Simulation summary

Q: What does RPBE give for an Ag3Pd(111) slab in Pm-3m (slab thickness = 9.4 Å) (remark: doubtful)?
A: The density of states within about 0.2 eV of the Fermi energy is 0.324 states/eV per atom.

Task: estimate the DFT (PBE) result for NiPd3Pt2Si3 in Amm2.
Answer: mean Ni–neighbor distance (4 nearest neighbors) 2.371 Å

Q: What does DFT (PBE) give for the (001) surface of rock-salt RbF in Fm-3m (8.6 Å film)?
A: The E_vac − E_CBM is 0.9 eV.

Task: estimate the GFN1-xTB (tight binding) result for C6Ge4SiSn in Cm.
Answer: directionally averaged hole effective mass (harmonic mean) 0.558 m0 and SnSi5C6–SnGe5C6 mixing energy (Cm endmembers as reference) -35.83 meV per atom

Q: What does DFT (PBE) give for the (100) surface of Na2Au3 in Immm (7.1 Å film)?
A: The mean nearest-neighbour distance is 2.839 Å, the slab thickness between the outermost nuclei is 4.836 Å and the closest atom–atom distance is 2.672 Å.

Task: estimate the DFT (PBEsol) result for a neutral Al-on-As antisite (site 1 of 3) in GaAl7As8 in C2/m (32-atom cell).
Answer: mean outward relaxation of the nearest neighbours around the defect 0.081 Å and largest displacement magnitude among host-lattice atoms 0.331 Å

Task: estimate the DFT (PBEsol) result for P substituting for N (site 3 of 3) in Zr2Ti3N5 in R-3m (20% P).
Answer: lattice parameter a 3.132 Å, c-axis length 40.18 Å, avg. dopant–NN distance (6 neighbors) 2.560 Å and change in cell volume per atom 10.31 %

Task: estimate the DFT (PBE) result for Mn substituting for Zn (site 3 of 3) in MgZn3O4 in P3m1 (1 in 12).
Answer: calculated HOMO-LUMO gap 0.000 eV

Q: What does PET-OMAD-S (machine-learned potential) give for a C3Ge2Si5(100) slab in C2 (slab thickness = 7.6 Å)?
A: The surface energy γ is 1.7 J/m².

Task: estimate the revTPSS result for a LaOS(110) slab in Cmce (slab thickness = 8.0 Å) (remark: doubtful: it includes the strain energy of another functional's geometry).
Answer: surface energy γ 0.9 J/m²

Task: estimate the DFT (PBE) result for a CGeSi2(010) slab in Cm (slab thickness = 5.2 Å).
Answer: density of states within about 0.2 eV of the Fermi energy 0.204 states/eV per atom

Q: What does PET-OMat-S (machine-learned potential) give for substitutional vanadium on the mercury site (next to 4 Te) in Hg3STe2 in P3m1 (1/12 substitution)?
A: The substitutional energy is 0.4 eV.

Task: estimate the r2SCAN meta-GGA result for the (100) surface of BaLi2GeS4 in I-42m (16.7 Å film).
Answer: surface energy γ 0.5 J/m²

Q: What does optB88-vdW give for the (311) surface of Ru in Fm-3m (9.2 Å film) (remark: doubtful: it includes the strain energy of another functional's geometry)?
A: The surface energy γ is 3.1 J/m².

Q: What does MACE-MPA-0 (machine-learned potential) give for a Li2Si(11-20) slab in R-3m (slab thickness = 6.5 Å)?
A: The surface energy γ is 0.6 J/m².

Task: estimate the DFT (PBEsol) result for a (11-20) film of KO3Br (about 12 Å thick, with S for the outermost O).
Answer: mean nearest-neighbour distance 1.946 Å, geometric thickness (center to center of the outermost atoms) 12.28 Å and distance from a substituted site to the nearest host atom in the film 2.125 Å

Task: estimate the rev-vdW-DF2 result for Au substituting for Ge in GeBi2Te4 in R3m (1 in 4).
Answer: calculated largest gap near E_F 0.277 eV and calculated HOMO-LUMO gap 0.000 eV
When undoped GeBi2Te4 (trigonal, R-3m) is measured, the band gap is 0.19 eV.

Q: What does DFT (PBE) give for a neutral F vacancy in cubic perovskite CsCdF3 in Pm-3m (35-atom cell)?
A: The calculated largest gap near E_F is 2.842 eV and the calculated HOMO-LUMO gap is 0.000 eV.

Task: estimate the DFT (PBE) result for substitutional zinc on the indium site (Zn(In)) in Al3GaInN5 in R3m (1/4 substitution).
Answer: lattice parameter a 3.192 Å, c-axis length 39.70 Å, avg. dopant–NN distance (4 neighbors) 2.018 Å and change in cell volume per atom -1.693 %

Task: estimate the r2SCAN meta-GGA result for the (010) surface of GeSi3 in Imm2 (19.2 Å film, hydrogen-capped) (remark: doubtful: it includes the strain energy of another functional's geometry).
Answer: surface energy γ relative to the bulk crystal and gas-phase H2 0.240 J/m²

Task: estimate the DFT (PBE) result for a SiTi(010) slab in Cmmm (slab thickness = 12.6 Å).
Answer: vacuum work function 3.6 eV

Task: estimate the PW91 result for a PbSSnTe(11-20) slab in R3m (slab thickness = 8.6 Å).
Answer: ionisation energy 4.5 eV

Task: estimate the PET-OMat-S (machine-learned potential) result for Al5V2 in P4/mbm.
Answer: V/N 16 Å^3/atom

Task: estimate the PBE+D3(BJ) result for substitutional scandium on the zirconium site (Sc(Zr)) in HfSe6SnZr in P3m1 (1/4 substitution) (remark: doubtful).
Answer: net μ_spin per cell 0.214 μ_B and maximum local spin moment 0.011 μ_B